Calculations on C₆H₁₀S (C2/c, no. 15) with r²SCAN+D4 yield a formation energy of -0.02 eV/atom.